{"formula": "o-Ni4B3", "case": "Al interstitial", "xc": "r²SCAN", "remark": "with one B atom pushed out of its site", "voltage for inserting one aluminum atom [V]": -0.67, "lattice volume expansion due to a single aluminum interstitial [Å3]": 17.4}
{"formula": "Hf4CN3", "sg": "#166", "case": "Al interstitial", "xc": "r²SCAN", "remark": "with one N atom pushed out of its site", "voltage for inserting one aluminum atom [V]": -2.65, "lattice volume expansion due to a single aluminum interstitial [Å3]": 24.4}
{"formula": "Zr3Zn3N", "sg": "#227", "case": "Al interstitial", "xc": "r²SCAN", "remark": "with one Zn atom pushed out of its site", "voltage for inserting one aluminum atom [V]": -0.67, "lattice volume expansion due to a single aluminum interstitial [Å3]": 22.8}
{"formula": "MnNi5", "sg": "Cmmm", "case": "interstitial Al", "xc": "r²SCAN", "remark": "with one Ni atom pushed out of its site", "voltage for inserting one aluminum atom [V]": -0.70, "lattice volume expansion due to a single aluminum interstitial [Å3]": 22.7}